With r2SCAN+rVV10, we obtain for one silver atom on an unsupported hexagonal BN monolayer with a 21.8° tilt boundary of five- and seven-membered rings, with B-B bonds (where it lands from above, in a periodic sheet of 96 atoms) (remark: the cell has a second, opposite boundary) an ε_HOMO relative to E_vac on the atom's side of -4.35 eV and an E_LUMO vs. vacuum level on the side with the atom of -3.43 eV.